Calculated properties

Crystal	Symmetry	Case	Theory	Result
Ni₃CuAl₃	R3m, #160	-	HSE06	D(E) averaged from about 0.2 eV below to about 0.2 eV above E_F 0.426 states/eV per atom
Hf2S3Te	Pm	sheet, 2 layers	rVV10	D(E) averaged from about 0.2 eV below to about 0.2 eV above E_F 0.091 states/eV per atom
HfNbN₂	Pbcm, #57	(110)-oriented surface, 8.0 Å film	PBEsol	D(E) averaged from about 0.2 eV below to about 0.2 eV above E_F 0.504 states/eV per atom
RhPt₂Ga₂	P-3m1, #164	(10-10)-oriented surface, 10.7 Å film	LDA	D(E) averaged from about 0.2 eV below to about 0.2 eV above E_F 0.307 states/eV per atom
Ti₂AlC	R3m, #160	(11-20)-oriented surface, 9.1 Å film	r2SCAN+D3(BJ)-ATM	D(E) averaged from about 0.2 eV below to about 0.2 eV above E_F 0.691 states/eV per atom
Y3NiIn2Ga3	P-62m	(10-10) surface, 12.3 Å film	HISS	D(E) averaged from about 0.2 eV below to about 0.2 eV above E_F 0.410 states/eV per atom
La₂Sb	P4/nmm, #129	(101)-oriented surface, 4.1 Å film	PBEsol	D(E) averaged from about 0.2 eV below to about 0.2 eV above E_F 1.208 states/eV per atom
EuFe₂Si₂	I4/mmm, #139	(101)-oriented surface, 10.9 Å film	HSE06	D(E) averaged from about 0.2 eV below to about 0.2 eV above E_F 0.302 states/eV per atom; spin polarization ratio near the Fermi energy 32.35 %; largest atomic spin magnetic moment 6.796 μ_B